Formula	Space group	Case	Functional	Energy of substitution [eV]
Co2Si2Zr	I4/mmm	Nb-on-Zr substitution (NbZr), substitution level 1/5	PET-OMat-S (machine-learned potential)	1.24
C4Si3Ta	P3m1	Nb-on-Ta substitution (NbTa), substitution level 1/4	MACE-MPA-0 (machine-learned potential)	0.04